Calculated properties

- CdTe (F-43m), in shear on (110) along [001], other stresses relaxed: DFT-PBEsol τ_true at shear strain γ = 21% 4.17 GPa, τ_true at shear strain γ = 24.5% 4.73 GPa, τ_true at shear strain γ = 25.4% 4.72 GPa
- Rh(CH2CHCH2)3 + HBr → Rh(CH2CHCH2)2Br + CH3CHCH2 (gas-phase protonolysis): ωB97X-D3(BJ) bond length r(Rh–C) (reactant 1, reacting bond) 2.13 angstrom, Rh–C Mayer bond order in the first reactant (reacting bond) 1.77, q(Rh) (Hirshfeld, reactant 1) 0.39 e, H–Br bond length (reacting bond, second reactant) 1.42 angstrom, Mayer bond order of the reacting H-Br bond in the second reactant 0.99
- rutile germanium dioxide, Cd on the Ge site (Cd_Ge), charge 0, spin 1, about D2h symmetry, nucleus: O with 3 Ge at 1.88 to 1.89 Å, 4.36 Å from the atom with the most spin, mean of 2 alike: hybrid DFT (HSE06) PAW-sphere p spin population of the atom 0.036 electrons
- amorphous 4:1:1 indium-gallium-zinc oxide, O atom (of those within 4 Å) whose 1s level changes most at an O vacancy holding one H (charge -1; with two electrons trapped on metals): HSE06 on r²SCAN geometries (remark: such values missed their lab check; a learned potential made the glass; most sites may ionize in a larger cell; some sites aren't minima in HSE06; some sites include a lasting rearrangement of the glass; most sites are probably less stable than at charge +1) site-averaged magnitude of C_Q for ¹⁷O (23 sites) 3.97 MHz, 23-site minimum of the magnitude of C_Q = eQV_zz/h for O-17 1.04 MHz, greatest magnitude of C_Q = e²qQ/h for ¹⁷O among 23 sites 6.16 MHz, 1σ spread in the magnitude of C_Q(¹⁷O) across 23 sites 1.52 MHz, average absolute ¹⁷O quadrupole coupling constant C_Q for the 3 sites where O is bonded to 2 In and 1 Zn 4.58 MHz, ¹⁷O NQCC magnitude abs(C_Q), averaged over the 6 sites where it is bonded to 3 In 5.45 MHz
- second intermediate in the aqueous cleavage of the Si-N bond of SiF3-N(SiH3)2 (a cluster model of silicon nitride) by acetic acid, 3 further explicit waters, etchant at 1 mol/L, associative path; at this point: adduct: ωB97M-V/SMD//B3LYP-D4 Si-N Wiberg bond order (bond to the leaving group) 0.73, IAO partial charge of the central Si 1.96 e, IAO-derived partial atomic charge on the N being displaced -1.33 e, new-bond Si–O Wiberg index 0.66
- zinc-blende ZnS(110) with one H2S per outermost Zn, two thirds intact and one third as SH + H, surface S atom (bonded to 2 H; accepting an H bond from S, donating an H bond to S; 2.2 Å above the adsorbate-free surface's top heavy atom) beside reacted HBr (split into Br (on Zn) and H (on S)), adsorption density 0.82 nm⁻²: r²SCAN on r²SCAN+rVV10 geometries (remark: the surface is metastable, as it has a lower form; other products may be lower) ground-state QTAIM charge of S -0.05 e, final-state partial charge on S from Bader analysis, including the charge of the core hole -0.05 e
- SiCl2N(CH3)2* → N(CH3)2* + SiCl2* on the Mo/Si-terminated tetragonal MoSi2(110) surface: rev-vdW-DF2 N-Si separation at the saddle point for the dissociating bond 2.79 angstrom, magnitude of the imaginary frequency at the transition state in the rigid-slab approximation 249 cm-1, transition-state net Bader charge of the adsorbate -0.56 e, zero-point energy correction to the forward activation energy -0.04 eV
- gas-phase dissociative ionization e⁻ + CoCp(C2Me2) → CoCp⁺ + MeC≡CMe + 2 e⁻, C2Me2: 2-butyne: ωB97M-V//ωB97X-D3(BJ) (remark: not checked against measurements; a ground state's spin is unsure) thermodynamic threshold (T = 0 K) 8.64 eV
- O vacancy near the interface of HfO2/SiO2 on Si(001) (model 2), 3.1 Å from the second SiO2/HfO2 interface, numbered 3, into amorphous HfO2, 3 Hf bonded: TASK (remark: one site in one model; a nearby site is lower; a lower state of another sort isn't counted; includes a wider rearrangement of the stack; not converged with the cell's size; a lower structure may be missing; the same calculation in HSE06 missed its lab check) effective U for charge state +1 -0.31 eV
- oxygen interstitial close to the amorphous HfO2/amorphous InGaZnO4 interface, 0.8 Å into the amorphous HfO2 from interface 2, bonded to 1 Hf + 1 In + 1 O at charge 0, bonded to 3 Hf + 1 In at charge -2, Fermi level at the VBM of amorphous InGaZnO4, against O2 molecules: DFT (r2SCAN) (remark: one site in one model; not checked against measurements) defect formation energy in charge state 0 0.65 eV, defect formation energy in charge state -1 1.95 eV
- bare Ru(0001), band of the Ru-O stretch of O bonded to Mo and Ru (one mode per cell) at the reacting site after the step MoO2Cl* → MoO2* + Cl* (earlier: MoO2Cl2 dissociates at its bond to Cl), 1.0 nm² cell: DFT-PBEsol (remark: not checked against measurements; the product may have lower forms) infrared band strength per cell for out-of-plane polarisation 5.2 km/mol
- CH2OH adsorbed on Ir(111) precovered with 1.9 hfac per nm², 1.61 nm² cell, hfac: hexafluoroacetylacetonate: RPBE//rev-vdW-DF2 (remark: the same calculation in rev-vdW-DF2 missed its lab check on clean surfaces) reaction energy to form it from the gases CH4, H2O and H2 2.00 eV